PBEsol gives Tl2ZrCl4IBr (Cm, No. 8) a formation energy of -1.41 eV per atom.
AM05 gives Al4N3P (Cm) (remark: doubtful: it includes the strain energy of another functional's geometry) a formation energy of -0.97 eV per atom.
mBEEF predicts that Er2SbSe (R-3m, No. 166) has a formation energy of -1.59 eV per atom.
r²SCAN+rVV10 gives Pb2HgZnTe4 (Pmm2, No. 25) (remark: doubtful: it relaxed to a cell whose proportions differ from the given one's by over 8%) a formation energy of -0.21 eV per atom.
r²SCAN+D3(BJ) predicts that Ta3W3Li4 (Amm2, No. 38) has a formation energy of 0.54 eV per atom.
PET-MAD-S 1.6 (machine-learned potential) predicts that W2Nb2Si7Ge (I4mm) has a formation energy of -0.34 eV per atom.
optB88-vdW predicts that Sn3Se4Te2 (P3m1) has a formation energy of -0.24 eV per atom.
r²SCAN predicts that Pb4SSeTe2 (R3m, No. 160) has a formation energy of -0.44 eV per atom.